## W(CO)₄(ads) on W(110)
rev-vdW-DF2 results
minimum W-W bond length between adsorbate and surface: 2.59 angstrom
nearest surface W distance from adsorbate C: 2.05 angstrom
nearest surface W distance from adsorbate O: 2.06 angstrom
longest W-C bond length in the adsorbate: 2.50 angstrom
longest C-O bond length in the adsorbate: 1.37 angstrom
W–O bond distance in the adsorbate: 2.14 angstrom